[harmonic transition-state theory on RPBE//rev-vdW-DF2] the reaction CH3CH(CH3)OH* → CH3C(CH3)OH* + H* on Ru(0001) precovered with 0.6 cymene per nm², 1.59 nm² cell, cymene: p-cymene (remark: may be too fast, as any rise to the separated fragments isn't counted; the reactant is unbound in this method, so this means little): log10 of the forward rate constant in s⁻¹ at 200 °C = 1.2, log10 of the forward rate constant in s⁻¹ at 300 °C = 3.1, log10 of the forward rate constant in s⁻¹ at 400 °C = 4.5
[harmonic transition-state theory on r²SCAN+rVV10//rev-vdW-DF2] reaction MoH2Cp2* → MoH2(Cp)* + (Cp)* on Mo(321) precovered with 1.8 (Cp) per nm², 1.67 nm² surface supercell (remark: the same calculation in rev-vdW-DF2 missed its lab check on clean surfaces' barriers; an adsorbate's ring lies on the surface, and has nearly left its metal; an adsorbed state may be short-lived; it may split as it lands; the barrier may be far too high, as the path may not begin at the reactant's lowest pose; may be too fast, as any rise to the separated fragments isn't counted): log10 of the forward rate constant in s⁻¹ at 200 °C = 6.2, log10 of the forward rate constant in s⁻¹ at 300 °C = 7.3, log10 of the forward rate constant in s⁻¹ at 400 °C = 8.0